Computed values

Nb (space group I4/mmm), substitutional zirconium dopant (Zr(Nb)), under +1.5% of biaxial strain in the (001) plane, 1 in 32 by DFT-PBEsol (remark: doubtful) → electronic density of states near the Fermi level (within about 0.4 eV) 1.366 states/eV per atom
ordered Sn0.5Si0.125Ge0.375 (space group P3m1), neutral interstitial lithium (Li(i)), 32-atom cell by RPBE → electronic density of states near the Fermi level (within about 0.4 eV) 0.161 states/eV per atom
Si2CGe (space group R3m) by DFT (LDA) → electronic density of states near the Fermi level (within about 0.4 eV) 0.115 states/eV per atom
TaW3Si8 (space group P4/mmm), niobium replacing tungsten (Nb(W)) (site 2 of 2), 1 in 6 by optB88-vdW → electronic density of states near the Fermi level (within about 0.4 eV) 0.227 states/eV per atom
C11b Cr2Al, silicon replacing aluminum (Si(Al)), 11.1% Si by AM05 → electronic density of states near the Fermi level (within about 0.4 eV) 0.763 states/eV per atom
Sc6TiAlN8 (space group Fm-3m) by DFT-PBEsol → electronic density of states near the Fermi level (within about 0.4 eV) 0.129 states/eV per atom, energy of mixing ΔE_mix (reference states: Sc3AlN4 and Sc3TiN4, both in space group Pm-3m) 11.27 meV/atom
La2H5 (space group I41/amd), fluorine replacing hydrogen (F(H)) (14-fold site), 10% F by MS2 → electronic density of states near the Fermi level (within about 0.4 eV) 0.158 states/eV per atom
NiSiAs (space group F-43m) by DFT-PBE → electronic density of states near the Fermi level (within about 0.4 eV) 0.538 states/eV per atom